DFT results

When HfI4 adsorbed on a full inhibitor layer of trimethoxy(propyl)silane (bound by Si(nPr)(OMe)3 → SiC6H15O3* + ½ H2; 1.9 per nm²) on Ru(0001) (clean surface) (A = 1.57 nm² per cell) is calculated with r2SCAN+rVV10 (remark: not checked against measurements), the energy of molecular adsorption, with negative values meaning bound is -0.68 eV.